First-principles data

Compound	Symmetry	System	Theory	Remark	Highest zone-center phonon [cm-1]
ordered Mg0.5Cd0.5S	R3m, No. 160	[0001] axis strained uniaxially by +1%	DFT (PBEsol)	without LO-TO splitting	331
Sc2MnAuC	P4/mmm, No. 123	P = 2 GPa	DFT (PBEsol)	not the ground state; without LO-TO splitting	793
Ca2RhPt3	R-3m, No. 166	+6.75% shear, axes [1-100] and [0001]	PET-OMat-S (machine-learned potential)	without LO-TO splitting	240
Rh2ZnIn	P4/mmm, No. 123	cell parameters taken from Rh2ZnAl	DFT (PBEsol)	without LO-TO splitting	265